MgS2Zn [Pna21, no. 33] / r2SCAN meta-GGA / electron band mass 0.26 m0
C12H10Cl3N2Sb [P-1] / r²SCAN+rVV10 / electron band mass 3.80 m0
C14H12S6 [C2/c] / r²SCAN+rVV10 / electron band mass 7.00 m0
CaPb2TeO6 [P21/c] / r2SCAN meta-GGA / electron band mass 0.60 m0
BaHf(BO3)2 [R-3c] / r2SCAN meta-GGA / electron band mass 1.20 m0
Ag2O12P4Sr [P4/nbm, no. 125] / r2SCAN meta-GGA / electron band mass 0.50 m0
FLiMnO4S [P-1, no. 2] / r²SCAN+U / electron band mass 0.60 m0
C20H12Cl2HgN2 [P2/c] / r²SCAN+rVV10 / electron band mass 9.80 m0
Cl6Fr2ScTl [Fm-3m, no. 225] / r²SCAN+rVV10 / electron band mass 6.70 m0
Br3La2O [C2/m, no. 12] / r²SCAN+rVV10 / electron band mass 5.30 m0
CuO7P2Pd [C2/c, no. 15] / r2SCAN meta-GGA / electron band mass 2.20 m0
K2Ca2(CO3)3 [R3] / r2SCAN meta-GGA / electron band mass 0.74 m0
Cl3CuRb2 [Pnma, no. 62] / r²SCAN+rVV10 / electron band mass 0.43 m0
AgF6NiRh [P42nm, no. 102] / r²SCAN+U / electron band mass 15.00 m0
half-Heusler PtSnZr / r2SCAN meta-GGA / electron band mass 0.86 m0
Cl8SnY2 [C2/m, no. 12] / r²SCAN+rVV10 / electron band mass 1.50 m0